Crystal  Space group  Case  Method  Remark  Result
monoclinic Ru2Ni6Si3Ge  Pm, no. 6  ε_biax = -0.5% in the (100) plane  DFT-PBEsol  -  density of states within about 0.4 eV of the Fermi energy 0.601 states/eV per atom; energy difference ΔE with respect to the unstrained lattice 0.465 meV atom⁻¹; mean in-plane normal stress in the tension-positive convention -1.307 GPa
trigonal TaMoCo4  P-3m1, no. 164  -  DFT-HSE06  -  net magnetic moment μ 1.6 μB/atom
C18H8B2N4O4  P-1  at 2 GPa  optB86b-vdW  doubtful  electron effective mass 2.20 m₀
monoclinic Ag2Sn2SiGeSe8  C2, no. 5  -3% biaxial strain in (010), no Poisson relaxation  DFT-HSE06  -  calculated band-gap energy 0.0 eV
orthorhombic Ta5C6  Cmmm, no. 65  -  DFT-r2SCAN  doubtful: the cells may differ in a second way, such as a distortion that only some of them made, so their differences needn't come from the stated change  density of states within about 0.4 eV of the Fermi energy 0.167 states/eV per atom
orthorhombic V2MoWS8  Pmm2, no. 25  -  r²SCAN+D3(BJ)  -  average volume per atom 17 Å³ per atom
cubic Ag3TlHfS4  P-43m, no. 215  -  DFT-HSE06  -  mass density 5.537 g/cm³; average nearest-neighbor distance 2.544 Å; length of lattice vector a 6.303 Å; mean distance between the hafnium site and the 4 closest atoms 2.384 Å
orthorhombic C2H2N2S2  Pbca, no. 61  at a pressure of 3 GPa  evGW0@r²SCAN  doubtful: the cells may differ in a second way, such as a distortion that only some of them made, so their differences needn't come from the stated change  calculated band-gap energy 4.9 eV